Computed values

compound & symmetry & theory & binding energy of the direct exciton with the ions' screening [eV] & radius of the direct exciton with the ions' screening [Å] \\
\hline
In$_{2}$Au$_{2}$SeF$_{6}$ & Fd-3m & Pollmann-Büttner model on r2SCAN, with the ions' screening & 0.1108 & 7.8 \\